Computed values

Compound; Space group; Case; Functional; Remark; Result
process MoCl5(NiPr2)(g) + e⁻ → MoCl5(g) + NiPr2⁺(g, rearranged) + 2e⁻; -; -; ωB97M-V//ωB97X-D3(BJ); "not checked against measurements; spin-contaminated"; 0 K thermochemical threshold energy 5.67 eV
bare monoclinic HfO2(001); -; O atom (bonded to C, and to Hf of the surface) of intact adsorbed Mo(CO)6, coverage 0.95 per nm²; HSE06 ΔSCF on r2SCAN+rVV10 geometries; "its lab check passed, but had no case like this; the surface is metastable, as it has a lower form; a bond of the surface opens"; "O 1s binding energy (referenced to the vacuum level of the adsorbate-free surface, calibrated to one measured line) 538.48 eV; oxygen 1s core-electron binding energy shift (ΔCEBE) from the same level in the substrate 2.44 eV"
Ge on Si's site near the interface of HfO2/SiO2 on Si(001); -; 0.7 Å into the amorphous SiO2 from interface 2, the first interface of SiO2 with HfO2, at a site bonded to 4 O; hybrid DFT (HSE06); one site in one model; "net magnetic moment (spin only) in charge state 0 0.00 μ_B; nearest-neighbor distance of the Ge atom, to O, charge state 0 1.715 angstrom; intrinsic atomic orbital (IAO) partial charge of Ge in charge state 0 1.62 e"
MoO2Cl2 adsorbed on Si-terminated Mo3Si(110) precovered with 17.7 Mo per nm²; -; 1.35 nm² cell; rev-vdW-DF2; "an adsorbed state may be short-lived; it may split as it lands"; "shortest bond from adsorbate Mo to surface Mo 2.67 angstrom; minimum adsorbate–surface Cl–Mo distance 2.39 angstrom; minimum adsorbate–surface O–Mo distance 1.85 angstrom; longest intra-adsorbate Mo-Cl bond length 2.60 angstrom; longest intra-adsorbate Mo-O bond length 2.14 angstrom"
amorphous mixed oxide of indium, gallium and zinc in the atomic proportions 3:1:1; -; "In atom (bonded to 6 O; 3.94 Å from the defect) at interstitial H (charge -1; as H on metal; nearest metals Zn at 1.6 Å, In at 2.3 Å, In at 2.6 Å, Zn at 3.7 Å and Ga at 3.7 Å)"; LAK on r2SCAN geometries; "such values missed their lab check, which had only other elements; a learned potential made the glass; usually not the lowest form at this charge; includes a lasting rearrangement of the glass"; C_Q(¹¹⁵In) -110 MHz
near-interface Ge dangling bond with two Si and one Ge back-bonds at SiO2 on strain-relaxed Si0.75Ge0.25(001); -; 0.9 Å into the Si0.75Ge0.25 from interface 1, total charge 0, reaction: Ge• + NH3 → Ge-NH2 + H; hybrid DFT (HSE06); "one path at one site in one model; the bonds that change differ from those named; the released atom ends up bonded, not free; not checked against measurements"; activation energy for the reverse reaction, Ea,r 0.05 eV
densified amorphous SiO2; -; reaction Si-O + H2 → Si-H + H-O of one molecule with one Si-O bond, at one 1.65 Å bond picked for a low transition state, with the attacked Si bonded to 4 O, and the leaving O to 2 Si at an angle of 123° to the bond; r2SCAN on r2SCAN+rVV10 geometries; "barely checked against measurements; the glass is a bond-switching model; probably about 0.2 eV too low, to judge by coupled cluster on molecules"; "reaction barrier measured from the free molecule and the empty glass 1.82 eV; ETS − E(lowest state of the molecule beside the bond) 1.66 eV"
the reaction Co(CO)3(NO)* → Co(CO)2(NO)* + CO* on Al/Co-terminated CoAl(110) precovered with 2.2 CH3CH(CH2)CH3 per nm²; -; 0.91 nm² cell; harmonic transition-state theory on r2SCAN+rVV10//rev-vdW-DF2; "the same calculation in rev-vdW-DF2 missed its lab check on clean surfaces' barriers; any barrier to entering the layer is left out; the saddle is mainly another motion than the bond's breaking; the slab's lower magnetic state isn't used; may be too fast, as any rise to the separated fragments isn't counted"; log10 of the unblocked reaction probability per gas-surface encounter at 300 °C (no blocking by the layer) 0.0
subsurface interstitial Cl under the Al-terminated Al3Ti(110) surface; -; 1.4 Cl atoms/nm², most stable site 2.15 to 5 Å deep; rev-vdW-DF2; metastable, as a structure with a displaced host atom lies over 1 eV lower; "lowest of the three vibrational frequencies of Cl (host atoms fixed) 209 cm^-1; Cl local vibrational mode (LVM) frequency, middle of three, host frozen 351 cm^-1; ν_max(Cl) (highest of 3 modes, fixed host) 381 cm^-1"
decomposition of surface-bound CH3OH to surface-bound CH3O and H on Rh(211) with 9.4 coadsorbed CO per nm²; -; surface cell area 1.07 nm²; harmonic transition-state theory on RPBE//rev-vdW-DF2; the layer rearranges into a higher form than its reference, and a lower one may exist; lg(k_rev/s⁻¹) at 300 °C, site-normalised, unit coverages 8.6
Y_Hf at the 180° domain wall on (010) in polar orthorhombic HfO2 (space group Pca2_1); -; tetragonal pattern conserved, polar layers in registry, ε_biax = +1% perpendicular to the polar axis, q = -1, defect at (0, 0, 0) in fractional coordinates of the non-polar parent cell, 53 Å² of wall per defect; r2SCAN+rVV10; "not checked against measurements; uncorrected for its images' field, which can attract the wall"; "trapping energy of the defect at the domain wall, positive if attractive 0.017 eV; absolute difference in defect energy between the two domains 0.000 eV"
amorphous mixed oxide of indium, gallium and zinc in the atomic proportions 3:2:1; -; "Ga atom (bonded to 4 O; 3.93 Å from the defect) at interstitial H (charge +1; as a hydroxyl; nearest metals Ga at 2.3 Å, Zn at 2.5 Å, Ga at 2.7 Å, In at 2.7 Å and Ga at 3.0 Å)"; LAK on r2SCAN geometries; "such values missed their lab check; a learned potential made the glass"; quadrupole interaction constant C_Q of the ⁷¹Ga nucleus -18.1 MHz
amorphous Ga-Zn-O with Ga:Zn = 5:1; -; O atom (neighbours Ga at 1.85 Å (which has 4 O), Ga at 1.87 Å (5 O), Zn at 2.08 Å (4 O)), quenched structure 2, no defects, broadening of 1 eV, energy axis shifted so the ZnO peak matches experiment; r2SCAN with a full core hole; "not checked against measurements; a learned potential made the glass"; "σ_peak (O K-edge absorption, 1st of 2 peaks) 1.29 Mb; σ_peak (O K-edge, 2nd of 2 peaks) 1.09 Mb"
isolated Y adatom on NH-terminated TiN(111) (1 ML NH on the sites of the next N layer); -; -; transition-state theory on rev-vdW-DF2; "the same calculation in r2SCAN+rVV10 missed its lab check on barriers; it has partly or wholly broken a bond of the surface; an idealized termination; the prefactor is assumed, and may be tenfold off"; "adatom hop rate per path along the easy diffusion direction at 25 °C 3.3e-10 s⁻¹; adatom hop rate per path along the easy diffusion direction at 100 °C 1.2e-05 s⁻¹; adatom hop rate per path along the easy diffusion direction at 250 °C 2.2 s⁻¹; adatom hop rate per path along the easy diffusion direction at 400 °C 1900 s⁻¹"
β-Ga2O3(010) (clean surface); -; "etch step (*F)(*O)2(*OH)GaF2 → the surface without it + GaF3(g) (GaF3 leaving; once the site has reacted with 3 HF), 1.37 nm² surface cell"; RPBE//r2SCAN+rVV10; "not checked against measurements; it's only for a move to another site; the surface is metastable, as it has a lower form"; energy change to the adsorbed products prior to desorption 0.08 eV
wurtzite AlN; P63mc; Mg on Al's site next to O on N's site, charge +1, spin 1/2, about Cs symmetry, nucleus: O with 3 Al at 1.89 to 1.93 Å and 1 Mg at 2.02 Å, part of the defect, 3.36 Å from the atom with the most spin; DD-PBE0 on HSE06 geometries; -; "¹⁷O Fermi contact term 1.12 MHz; axial component of the ¹⁷O hyperfine tensor, (A∥ − A_iso)/2 -0.59 MHz; electric quadrupole interaction constant eQV_zz/h of O-17 1.79 MHz; site spin magnetisation (Voronoi-cell integration) 0.002 electrons"
dissociation step *SiCl(CH3)3 → *SiCl(CH3)2 + *CH3 on the (111) facet of Ni; -; -; harmonic transition-state theory on RPBE//rev-vdW-DF2; "a lower path, on which other bonds change too, may exist; the reactant is unbound in this method, so this means little"; "lg(k_fwd/s⁻¹) at 200 °C -7.8; lg(k_fwd/s⁻¹) at 300 °C -4.5; lg(k_fwd/s⁻¹) at 400 °C -2.2"
Sn migration in bulk fcc Ir; -; -; DFT (r2SCAN); this method missed its lab check; "E(substitutional Sn) − E(most stable Sn state there) 0.00 eV; energy difference between the substitutional Sn–vacancy pair on Ir sites and the most stable state of Sn there 1.21 eV"
amorphous In-Ga-O with In:Ga = 2:1; -; "O atom (bonded to 3 In; 3.01 Å from the defect) at an O vacancy holding one H (charge -1; as H on metal; the missing O was bonded to 1 In and 2 Ga; nearest metals In at 1.7 Å, Ga at 1.9 Å, Ga at 2.4 Å, In at 3.2 Å and Ga at 3.4 Å)"; LAK on r2SCAN geometries; "such values missed their lab check; a learned potential made the glass; it may ionize in a larger cell; metals trap two of the electrons, and in HSE06 such forms are almost never as stable as charge +1"; ¹⁷O quadrupole coupling constant (C_Q) 5.36 MHz
CH3CH(CH3)OH adsorbed on the (110) face of molybdenum with an existing adlayer of 2.3 acac/nm²; -; 1.75 nm² cell, acac: acetylacetonate; r2SCAN+rVV10//rev-vdW-DF2; "the same calculation in rev-vdW-DF2 missed its lab check on clean surfaces; the layer has a lower arrangement that the search missed; the clean surface's cell may differ in width"; change in E_ads with respect to the pristine surface (positive = less strongly bound) 0.35 eV
cubic Y2O3; -; defect pair of a Si atom occupying an Y lattice site and an O vacancy (SiY–VO), charge +1, C1 symmetry, local vibrational mode: the highest of 3; HSE06 at r2SCAN's lattice; its lab check passed, but had no case like this; vibrational frequency in the harmonic approximation 694 cm^-1
reaction Co(iPr-amd)2* → Co(CH3CH(CH3)NC(CH2)NCH(CH3)CH3)(iPr-amd)* + H* on Si-terminated CoSi2(111) precovered with 4.0 I per nm²; -; 1.49 nm² cell, iPr-amd: N,N'-diisopropylacetamidinate; harmonic transition-state theory on RPBE//rev-vdW-DF2; "any barrier to entering the layer is left out; may be too fast, as any rise to the separated fragments isn't counted; may be bound too weakly, as this method favours another spin"; log10 of the unblocked reaction probability per gas-surface encounter at 300 °C (no blocking by the layer) -35.1
glassy Na2Si2O5; -; reaction Si-O + HF → Si-F + H-O of one molecule with one Si-O bond, a single typical 1.61 Å bond between the attacked Si (bound to 4 O) and the leaving O (bound to 2 Si, bond angle 162°); PBE0-D3(BJ) on r2SCAN+rVV10 geometries; "the same calculation in r2SCAN+rVV10 missed its lab check on reaction energies; a learned potential made the glass; other bonds change too; the search is unsure in glasses with a metal"; energy of the product minus that of the free molecule plus the empty glass -0.03 eV
enol-form hfacH on a clean MgO(100) surface; -; molecular adsorption, coverage 0.71 nm⁻²; r2SCAN+rVV10; "at best metastable, as a reacted form is lower in r2SCAN+rVV10; a bond of the surface opens"; "Q_Bader(adsorbate), net -0.51 e; vacuum-level change caused by the adsorbate 0.98 eV"
one V atom on free-standing monolayer 1H-WSe2 with a vacancy of one W and three of its Se neighbours (cut from the upper face); -; -; RPBE on r2SCAN+rVV10 geometries; the same calculation in r2SCAN+rVV10 missed its lab check; "E_bind at the most favourable binding site, free-atom reference, positive when bound 5.86 eV; energy relative to an adatom on the pristine sheet at its deepest site -4.70 eV"
single Ag adatom on 1.5% biaxially tensile-strained Ta(110); -; -; DFT (PBEsol); not checked against measurements; Ed (hopping, easiest direction) 0.304 eV
Pd2Si; P-62m; Fe2P-type structure, in tension along [0001], other stresses relaxed; DFT (r2SCAN); past the first instability in r2SCAN; "volume change at 27.5% tensile strain 11.0 %; volume change at 30% tensile strain 12.4 %; volume change at 32.5% tensile strain 13.7 %; volume change at 35% tensile strain 15.2 %; volume change at 37.5% tensile strain 16.8 %; volume change at 40% tensile strain 18.3 %"
hexagonal La2O3; P-3m1; Co atom occupying a La lattice site (CoLa); DD-RSH-CAM; "a further charge may be stable; this method missed its lab check"; "most positive thermodynamically stable charge state 3 e; lower end of the stable charge-state range -4 e"
C diffusion along the coincidence interface of Cu(111) with C-terminated 3C-SiC(-1-1-1); -; 13:9 heterointerface supercell, azimuthal angle 13.9°, misfit strain of -1.4% and -1.4% accommodated in SiC; RPBE; "the same calculation in r2SCAN missed its lab check; an idealized interface"; segregation energy from the energetically most favorable site in bulk copper (negative if exothermic) -0.63 eV
heavily germanium-doped AlAs (F-43m, 1.4×10²¹ dopant atoms/cm³ on 6.25% of the aluminum sites); -; neutral dopants in a periodic supercell, undoped r2SCAN lattice parameters; DFT (r2SCAN); not checked against measurements; "mean normal strain (εxx + εyy + εzz)/3 on freeing the cell 0.232 %; solute lattice expansion coefficient (linear strain per solute number density) 1.70 Å3; theoretical change in Eg due only to the lattice strain from the dopants 0.011 eV"
shorted capacitor of wurtzite Al0.67Sc0.33N (0001) on Pt(111) and under W(110); -; 8 cation planes thick, ordered alloy with zigzag chains of the rarer cation, fcc Pt and bcc W strained to fit the film, abrupt single-domain model, polarized away from the top interface; LDA on r2SCAN+rVV10 geometries; "the same calculation in HSE06 missed its lab check; an electrode reconstructed"; "Φn (P pointing away from the interface) 0.76 eV; electron Schottky barrier height with polarization pointing toward the interface 1.84 eV; Schottky barrier for holes ΦBp (P away from the contact) 2.11 eV; Schottky barrier for holes ΦBp (P toward the contact) 1.03 eV"
InGaZnO4 (R3m) doped with bromine to 7.7×10²⁰ atoms/cm³ (1.56% of the oxygen sites); -; Ga and Zn separated into different layers, periodic neutral dopants, 1Ga+3Zn neighbor site, undoped r2SCAN lattice parameters, w/o SOC; TASK on r2SCAN geometries; the same calculation in HSE06 missed its lab check; theoretical change in the gap between the host-like VBM and CBM on doping 0.041 eV